Calculated properties

r2SCAN predicts that a Ga atom (bonded to 4 O; 3.49 Å from the defect) at interstitial H (charge +1; as a hydroxyl; nearest metals Ga at 2.3 Å, Ga at 2.5 Å, Ga at 2.6 Å, In at 2.7 Å and In at 3.5 Å) in amorphous multicomponent oxide with In, Ga and Zn cations in a mole ratio of 2:2:1 (remark: such values missed their lab check; a learned potential made the glass; includes a lasting rearrangement of the glass) has a quadrupole coupling C_Q of ⁷¹Ga of 19.6 MHz and a field-gradient asymmetry η of 0.88. HSE06 on r2SCAN geometries predicts that a Ga atom (bonded to 4 O; 3.86 Å from the defect) at an O vacancy holding one H (charge -1; as H on metal; the missing O was bonded to 2 In, 1 Ga and 1 Zn; nearest metals In at 1.5 Å, In at 1.8 Å, In at 2.6 Å, In at 2.8 Å and Ga at 3.4 Å) in amorphous multicomponent oxide with In, Ga and Zn cations in a mole ratio of 2:3:1 (remark: such values missed their lab check; a learned potential made the glass; metals trap two of the electrons, and in HSE06 such forms are almost never as stable as charge +1) has a quadrupole coupling C_Q of ⁷¹Ga of -20.7 MHz. HSE06 on r2SCAN geometries gives a Ga atom (bonded to 4 O; 3.24 Å from the defect) at an O vacancy holding one H (charge -1; as H on metal; the missing O was bonded to 2 Ga and 1 Zn; nearest metals Zn at 1.6 Å, Ga at 1.8 Å, Ga at 1.9 Å, Zn at 3.2 Å and In at 3.3 Å) in InGaZnO4 with an amorphous structure (remark: such values missed their lab check; a learned potential made the glass; it may ionize in a larger cell; metals trap two of the electrons, and in HSE06 such forms are almost never as stable as charge +1) a quadrupole coupling C_Q of ⁷¹Ga of 20.7 MHz. r2SCAN gives a Ga atom (bonded to 5 O; to 4 O without the defect; 3.57 Å from the defect) at an O vacancy holding one H (charge -1; as H on metal; the missing O was bonded to 1 In, 1 Ga and 2 Zn; nearest metals Ga at 1.5 Å, Zn at 1.9 Å, Zn at 2.6 Å, In at 2.7 Å and Ga at 3.6 Å) in amorphous multicomponent oxide with In, Ga and Zn cations in a mole ratio of 1:3:2 (remark: such values missed their lab check; a learned potential made the glass; it may ionize in a larger cell; metals trap two of the electrons, and in HSE06 such forms are almost never as stable as charge +1) a quadrupole coupling C_Q of ⁷¹Ga of 12.3 MHz and a field-gradient asymmetry η of 0.71. LAK on r2SCAN geometries predicts that a Ga atom (bonded to 5 O; 3.22 Å from the defect) at an O vacancy holding one H (charge +1; as H on metal; the missing O was bonded to 4 Ga; nearest metals Ga at 1.8 Å, Ga at 2.1 Å, Ga at 2.2 Å, Ga at 2.3 Å and Ga at 3.4 Å) in Ga2O3 with an amorphous structure (remark: such values missed their lab check; a learned potential made the glass) has a quadrupole coupling C_Q of ⁷¹Ga of -16.9 MHz. r2SCAN gives a Ga atom (bonded to 4 O at 1.80 to 1.86 Å) in amorphous multicomponent oxide with In, Ga and Zn cations in a mole ratio of 1:4:1 (defect-free quenched configuration #1) (remark: such values missed their lab check; a learned potential made the glass) a quadrupole coupling C_Q of ⁷¹Ga of 11.5 MHz and a field-gradient asymmetry η of 0.73. LAK on r2SCAN geometries gives a Ga atom (bonded to 4 O; 3.47 Å from the defect) at interstitial H (charge +1; as a hydroxyl; nearest metals In at 2.7 Å, In at 2.7 Å, In at 2.9 Å, Ga at 2.9 Å and In at 3.0 Å) in non-crystalline In-Ga oxide of metal composition In:Ga = 1:1 (remark: such values missed their lab check; a learned potential made the glass) a quadrupole coupling C_Q of ⁷¹Ga of -14.0 MHz. LAK on r2SCAN geometries gives a Ga atom (bonded to 4 O; 3.74 Å from the defect) at an O vacancy (charge 0; the missing O was bonded to 2 Ga and 1 Zn; nearest metals Zn at 1.6 Å, Ga at 1.6 Å, Ga at 2.7 Å, Zn at 3.7 Å and Ga at 3.7 Å) in non-crystalline Ga-Zn oxide of metal composition Ga:Zn = 1:1 (remark: such values missed their lab check; a learned potential made the glass) a quadrupole coupling C_Q of ⁷¹Ga of -15.7 MHz. r2SCAN predicts that a Ga atom (bonded to 4 O at 1.81 to 1.90 Å) (the higher in coupling of 2 such) in amorphous In-Ga oxide (In:Ga = 3:1) (defect-free, quenched sample 2) (remark: such values missed their lab check; a learned potential made the glass) has a quadrupole coupling C_Q of ⁷¹Ga of 16.0 MHz and a field-gradient asymmetry η of 0.80. LAK on r2SCAN geometries predicts that a Ga atom (bonded to 4 O; 3.12 Å from the defect) at interstitial H (charge -1; as H on metal; nearest metals Ga at 1.7 Å, Ga at 1.7 Å, Ga at 2.8 Å, Ga at 3.1 Å and Zn at 3.3 Å) in amorphous multicomponent oxide with In, Ga and Zn cations in a mole ratio of 2:1:1 (remark: such values missed their lab check; a learned potential made the glass; usually not the lowest form at this charge; the sign means little, as η is near 1) has a quadrupole coupling C_Q of ⁷¹Ga of 17.7 MHz. LAK on r2SCAN geometries predicts that a Ga atom (bonded to 5 O at 1.90 to 2.04 Å) in amorphous In-Ga-Zn oxide (In:Ga:Zn = 1:1:2) (defect-free, quenched sample 4) (remark: such values missed their lab check; a learned potential made the glass) has a quadrupole coupling C_Q of ⁷¹Ga of -11.4 MHz. HSE06 on r2SCAN geometries predicts that a Ga atom (bonded to 5 O; 3.46 Å from the defect) at an O vacancy holding one H (charge +1; as H on metal; the missing O was bonded to 1 In and 3 Ga; nearest metals Ga at 2.1 Å, Ga at 2.1 Å, In at 2.2 Å, Ga at 2.4 Å and Ga at 3.2 Å) in non-crystalline In-Ga oxide of metal composition In:Ga = 1:2 (remark: such values missed their lab check; a learned potential made the glass) has a quadrupole coupling C_Q of ⁷¹Ga of -20.7 MHz.